With r²SCAN, we obtain for a magnesium substitutional on indium (Mg_In) (4-fold site) in AsGa₂In₂N₃ [R3m] (1/8 substitution) a density of states within about 0.4 eV of the Fermi level of 0.062 states/eV per atom. With HSE06, we obtain for a tungsten substitutional on niobium (W_Nb) in Mg₄N₈Nb₃Zr [R3̄m] (1/6 substitution) a density of states within about 0.4 eV of the Fermi level of 0.217 states/eV per atom. With r2SCAN+rVV10, we obtain for the (1 0 0) face of Au₄CuGa [Cmmm] (8.3-Å-thick slab) (remark: doubtful) a work function of 4.9 eV. Calculations on a tungsten substitutional on titanium (W_Ti) in Al₄Ni₂TiZn [C2/m] (1/4 substitution) with optB88-vdW yield a density of states within about 0.4 eV of the Fermi level of 0.344 states/eV per atom. With PBEsol, we obtain for an aluminum substitutional on manganese (Al_Mn) (site 2 of 2) in Bi₂MnS₄ [P1̄] (1/4 substitution) (remark: not the ground state; doubtful: it relaxed to a cell whose proportions differ from the given one's by over 8%) a substitution energy of -0.7 eV. Calculations on LiO₂RbZn [I4̄m2] with LDA yield a formation energy of -1.9 eV/atom. Calculations on the (101̄0) face of LaMgRu [P6̄2m] (6.3-Å-thick slab) with MGGAC yield a work function of 2.7 eV. Calculations on the (1 1 0) face of LaRu₃Ta₂ [P4/mmm] (6.6-Å-thick slab) with HSE06 (remark: doubtful: it includes the strain energy of another functional's geometry) yield a surface energy of 2.2 J/m2. Calculations on a palladium substitutional on molybdenum (Pd_Mo) in rhombohedral molybdenum diboride (dopant: Pd, 25%) with HSE06 yield a density of states within about 0.4 eV of the Fermi level of 0.154 states/eV per atom. With HSE06, we obtain for the (11-20) surface of Pt4Cu3Al3 [P3m1] (8.3 Å film) a density of states within about 0.2 eV of the Fermi level of 0.245 states/eV per atom. Calculations on AlInLi₂Se₄ [I4̄2m] with HSE06 yield a calculated widest gap near the Fermi level of 2.547 eV and a calculated gap between filled and empty levels of 2.547 eV. Calculations on Cd₂Pb₂Se₅Sn [C2/m] with HSE06 yield a calculated widest gap near the Fermi level of 0.835 eV and a calculated gap between filled and empty levels of 0.835 eV.